DFT results

Task: estimate the r2SCAN+rVV10 result for the band of the antisymmetric Ge-H stretch of GeH3 bonded to Si (one mode per cell) at the reacting site before the step GeH3* → GeH* + H2(g) (at two bonded surface atoms (Si-GeH3 and Si-H)) on otherwise H-terminated Si(110) (1.3 nm² cell).
Answer: average length of the bonds undergoing the stretching vibration 1.533 angstrom and Cartesian IFC between the bonded atoms in the bond direction 15.4 eV/Å²

Task: estimate the PBEsol result for the band of the O-H stretch of weakly hydrogen-bonded OH bonded to Si (one mode per cell) at the reacting site before the step O-H* + SiH2I2 → O-SiH2I* + HI on α-cristobalite SiO2(101) slab bearing 4.9 single silanols (≡Si-OH) per square nanometer of surface (1.6 nm² cell).
Answer: average length of the bonds undergoing the stretching vibration 0.985 angstrom